First-principles data

compound, symmetry, case, theory, remark, result, expt.
RuSi, Pm-3m, -, r²SCAN, -, formation energy -0.64 eV/atom, RuSi (phase not stated): formation enthalpy -84.5 kJ/mol (298 K)
gas-phase reaction Al(OMe)3 → AlH(OMe)2 + HCHO, -, -, transition-state theory on ωB97M(2)//PBE0-D3(BJ), not checked against measurements; the saddle lies below the separated products, log10 of the high-pressure rate constant in s⁻¹ (200 °C) -8.5; log10 of the high-pressure rate constant in s⁻¹ (300 °C) -4.6; log10 of the high-pressure rate constant in s⁻¹ (400 °C) -1.8, -
gas-phase reaction Si(OMe)3(O2CH) → SiH(OMe)3 + CO2, -, -, CCSD(T)//PBE0-D3(BJ), not checked against measurements, activation enthalpy at 298 K (one step) 236.1 kJ/mol, -
Langmuir–Hinshelwood reaction O* + H2O* → 2 OH* on Mo(321), -, -, harmonic transition-state theory on RPBE//rev-vdW-DF2, "no saddle, as the path falls straight to the products", "log10 of the forward rate constant in s⁻¹ (200 °C, per site at unit coverages) 9.8; log10 of the forward rate constant in s⁻¹ (300 °C, per site at unit coverages) 10.1; log10 of the forward rate constant in s⁻¹ (400 °C, per site at unit coverages) 10.3; log10 of the backward rate constant in s⁻¹ (300 °C, per site at unit coverages) 1.7", -
substitutional Sr on the Al site at the 180° domain wall lying in the (10-10) plane of wurtzite AlN, -, "inversion domain boundary of zigzag IDB* type, charge state -1, wall area per defect 93 Å²", r2SCAN+rVV10, -, shortest bond of Sr (at its best place at the wall) 2.29 Å; Bader charge of Sr (at its best place at the wall) 1.38 e; shortest bond of Sr (in its preferred domain) 2.29 Å; Bader charge of Sr (in its preferred domain) 1.38 e, -
amorphous In-Ga-Zn oxide (In:Ga:Zn = 2:1:1), -, "O atom (bonded to 2 In and 1 Zn at 1.90 to 2.13 Å), defect-free, quenched sample 3", HSE06 on r2SCAN geometries, such values missed their lab check; a learned potential made the glass, quadrupole coupling C_Q of ¹⁷O 5.62 MHz, -
the gas-phase ion-pair formation e⁻ + CH3CF=CH2 → CH3CCH2⁺ + F⁻ + e⁻, -, parent molecule: 2-fluoropropene, CCSD(T)//ωB97X-D3(BJ), not checked against measurements, thermochemical threshold energy at 0 K 9.53 eV, -
"initially bare Al(100), after adsorbing 0.8 F per nm²", -, "removal of one surface atom as Al(g), 1.27 nm² cell", RPBE//r2SCAN+rVV10, not checked against measurements; an upper bound, "removal energy (at the easiest site found, with any ligands taken from the surface) 3.39 eV", -